Computed values

Calculations on the Cr(Al) defect in chalcopyrite CuAlTe2 (1 out of 8) with PBEsol+DMFT yield a highest long-lived on-site d-electron moment in the paramagnetic (PM) phase of 4.292 μ_B and a maximum instantaneous local moment of a d shell of 4.389 μ_B.
Calculations on a (001)-oriented CrIrCo2 surface (space group Cmcm, no. 63) (8.0 Å thick) with PBEsol+DMFT yield a highest long-lived on-site d-electron moment in the paramagnetic (PM) phase of 1.432 μ_B, a maximum instantaneous local moment of a d shell of 2.592 μ_B and a m*/m_band of 1.814.
Calculations on a (100)-oriented slab of Hf2IrCo2 (~10 Å thick, indexed on the ordered crystal's axes, outermost Co replaced by Fe) with PBEsol+DMFT yield a highest long-lived on-site d-electron moment in the paramagnetic (PM) phase of 2.554 μ_B and a maximum instantaneous local moment of a d shell of 2.736 μ_B.
Calculations on Sn substituting for Ni in Ni2SiO4 (space group Fd-3m) (1 in 8) with PBEsol+DMFT yield a highest long-lived on-site d-electron moment in the paramagnetic (PM) phase of 1.894 μ_B and a maximum instantaneous local moment of a d shell of 1.926 μ_B.
With PBEsol+DMFT, we obtain for the neutral Vac(Tl) defect in NiTl2OsO6 (space group Fm-3m, no. 225) (40-atom supercell) (remark: not the ground state) a highest long-lived on-site d-electron moment in the paramagnetic (PM) phase of 1.855 μ_B and a maximum instantaneous local moment of a d shell of 1.905 μ_B.
Calculations on CaRhAsF (space group P4/nmm, no. 129) with PBEsol+DMFT yield a highest long-lived on-site d-electron moment in the paramagnetic (PM) phase of 0.109 μ_B, a maximum instantaneous local moment of a d shell of 1.151 μ_B and a m*/m_band of 1.087.
With PBEsol+DMFT, we obtain for a (111)-oriented Fe surface (space group Fm-3m, no. 225) (7.9 Å thick) a highest long-lived on-site d-electron moment in the paramagnetic (PM) phase of 1.186 μ_B, a maximum instantaneous local moment of a d shell of 2.157 μ_B and a m*/m_band of 2.356.
With PBEsol+DMFT, we obtain for a (001)-oriented Sc2Ti2CBi2 surface (space group I4/mmm, no. 139) (7.4 Å thick) a highest long-lived on-site d-electron moment in the paramagnetic (PM) phase of 0.337 μ_B, a maximum instantaneous local moment of a d shell of 1.645 μ_B and a m*/m_band of 1.219.
Calculations on Ti substituting for Gd in GdNiO3 (space group R-3c) (1 in 8) with PBEsol+DMFT (remark: doubtful: the cells may be in different spin or electronic states, so their differences needn't come from the stated change) yield a highest long-lived on-site d-electron moment in the paramagnetic (PM) phase of 1.237 μ_B and a maximum instantaneous local moment of a d shell of 1.571 μ_B.
With PBEsol+DMFT, we obtain for the Ti(Ga) defect in D03 Fe3Ga (1 out of 8) a highest long-lived on-site d-electron moment in the paramagnetic (PM) phase of 2.426 μ_B and a maximum instantaneous local moment of a d shell of 2.679 μ_B.
With PBEsol+DMFT, we obtain for a (001)-oriented ZrCo4P2 surface (space group P42/mnm, no. 136) (5.2 Å thick) a highest long-lived on-site d-electron moment in the paramagnetic (PM) phase of 0.512 μ_B, a maximum instantaneous local moment of a d shell of 1.492 μ_B and a m*/m_band of 1.767.
Calculations on the neutral Vac(C) defect in W2Cr2CN3 (space group P-6m2, no. 187) (32-atom supercell) with PBEsol+DMFT yield a highest long-lived on-site d-electron moment in the paramagnetic (PM) phase of 0.392 μ_B and a maximum instantaneous local moment of a d shell of 2.016 μ_B.
With PBEsol+DMFT, we obtain for Rb2Mn3Se4 (space group Ibam, no. 72) (remark: not the ground state) a highest long-lived on-site d-electron moment in the paramagnetic (PM) phase of 4.795 μ_B and a maximum instantaneous local moment of a d shell of 4.816 μ_B.
Calculations on the Se(S) defect in KCrS2O8 (space group P-3, no. 147) (1 out of 6) with PBEsol+DMFT yield a highest long-lived on-site d-electron moment in the paramagnetic (PM) phase of 2.930 μ_B and a maximum instantaneous local moment of a d shell of 3.064 μ_B.
With PBEsol+DMFT, we obtain for Pd9Sn2Bi (space group P4/mmm, no. 123) a highest long-lived on-site d-electron moment in the paramagnetic (PM) phase of 0.018 μ_B and a maximum instantaneous local moment of a d shell of 0.673 μ_B.
Calculations on Ta substituting for Ni in NiAl2O4 (space group I41/amd) (1 in 4) with PBEsol+DMFT yield a highest long-lived on-site d-electron moment in the paramagnetic (PM) phase of 1.947 μ_B and a maximum instantaneous local moment of a d shell of 1.967 μ_B.
With PBEsol+DMFT, we obtain for the neutral Sr(Gd) defect in double perovskite Sr2GdRuO6 (40-atom supercell) (remark: not the ground state) a highest long-lived on-site d-electron moment in the paramagnetic (PM) phase of 2.282 μ_B and a maximum instantaneous local moment of a d shell of 2.626 μ_B.
With PBEsol+DMFT, we obtain for the Ga(Fe) defect in FeZnSn2O6 (space group R3, no. 146) (1 out of 4) a highest long-lived on-site d-electron moment in the paramagnetic (PM) phase of 3.870 μ_B and a maximum instantaneous local moment of a d shell of 3.889 μ_B.
Calculations on the Fe(Co) defect in Ir4CoAl5 (space group P4/mmm, no. 123) (1 out of 4) with PBEsol+DMFT yield a highest long-lived on-site d-electron moment in the paramagnetic (PM) phase of 0.295 μ_B and a maximum instantaneous local moment of a d shell of 1.593 μ_B.
Calculations on Cu3AgO4 (space group Pmmm) with PBEsol+DMFT yield a highest long-lived on-site d-electron moment in the paramagnetic (PM) phase of 0.880 μ_B and a maximum instantaneous local moment of a d shell of 0.964 μ_B.
Calculations on a neutral H interstitial in TaVSi (space group P-62m) (27-atom cell) with PBEsol+DMFT yield a highest long-lived on-site d-electron moment in the paramagnetic (PM) phase of 0.520 μ_B and a maximum instantaneous local moment of a d shell of 1.908 μ_B.
With PBEsol+DMFT, we obtain for the Al(Mn) defect in K2MnH6 (space group Fm-3m, no. 225) (1 out of 4) a highest long-lived on-site d-electron moment in the paramagnetic (PM) phase of 3.262 μ_B and a maximum instantaneous local moment of a d shell of 3.421 μ_B.
With PBEsol+DMFT, we obtain for Si substituting for Sn in Fe2TlSnO6 (space group R3) (1 in 4) a highest long-lived on-site d-electron moment in the paramagnetic (PM) phase of 4.757 μ_B and a maximum instantaneous local moment of a d shell of 4.780 μ_B.
With PBEsol+DMFT, we obtain for the neutral Vac(Au) defect in AuNiSb (space group F-43m, no. 216) (24-atom supercell) a highest long-lived on-site d-electron moment in the paramagnetic (PM) phase of 0.087 μ_B and a maximum instantaneous local moment of a d shell of 0.970 μ_B.
Calculations on the neutral O(i) defect in NaSrRhF6 (space group P312, no. 149) (27-atom supercell) with PBEsol+DMFT yield a highest long-lived on-site d-electron moment in the paramagnetic (PM) phase of 0.262 μ_B and a maximum instantaneous local moment of a d shell of 1.088 μ_B.
Calculations on Fe4CoAl2 (space group R-3m, no. 166) with PBEsol+DMFT yield a highest long-lived on-site d-electron moment in the paramagnetic (PM) phase of 1.846 μ_B and a maximum instantaneous local moment of a d shell of 2.347 μ_B.
With PBEsol+DMFT, we obtain for the Cu(Ni) defect in CaNiN (space group P42/mmc, no. 131) (1 out of 8) a highest long-lived on-site d-electron moment in the paramagnetic (PM) phase of 0.612 μ_B and a maximum instantaneous local moment of a d shell of 1.110 μ_B.
With PBEsol+DMFT, we obtain for the neutral Al(Ta) defect in LiTaCoAl (space group F-43m, no. 216) (32-atom supercell) a highest long-lived on-site d-electron moment in the paramagnetic (PM) phase of 0.113 μ_B and a maximum instantaneous local moment of a d shell of 1.318 μ_B.
Calculations on the neutral P(Ni) defect in Cs2NiP2S6 (space group P21/c, no. 14) (44-atom supercell) with PBEsol+DMFT yield a highest long-lived on-site d-electron moment in the paramagnetic (PM) phase of 1.836 μ_B and a maximum instantaneous local moment of a d shell of 1.893 μ_B.
With PBEsol+DMFT, we obtain for HfMn4As2 (space group P42/mnm) a highest long-lived on-site d-electron moment in the paramagnetic (PM) phase of 0.718 μ_B, a maximum instantaneous local moment of a d shell of 2.115 μ_B and a m*/m_band of 1.849.
Calculations on ScZrCoZn (space group F-43m, no. 216) with PBEsol+DMFT yield a highest long-lived on-site d-electron moment in the paramagnetic (PM) phase of 0.395 μ_B and a maximum instantaneous local moment of a d shell of 1.514 μ_B.
With PBEsol+DMFT, we obtain for Zr3Fe (space group P4/mmm, no. 123) a highest long-lived on-site d-electron moment in the paramagnetic (PM) phase of 0.581 μ_B, a maximum instantaneous local moment of a d shell of 1.772 μ_B and a m*/m_band of 1.372.